Calculated properties

Compound, Space group, Case, Theory, Remark, ¹⁷⁷Hf Fermi contact hyperfine interaction [MHz], Axial part (A∥ − A_iso)/2 of the ¹⁷⁷Hf hyperfine tensor [MHz]
monoclinic hafnium oxide, "P21/c, #14", "substitutional cobalt impurity at the hafnium site (Co_Hf), charge +1, spin 1, about C1 symmetry, nucleus: Hf with 7 O at 2.03 to 2.37 Å, 4.1 Å from the atom with the most spin", PBEsol on HSE06 geometries, "hardly checked against measurements for such a metal; a lower, rearranged state exists; the ground state is unsure; another electronic state than HSE06's; the isotropic part lacks core polarization", -3.69, 0.19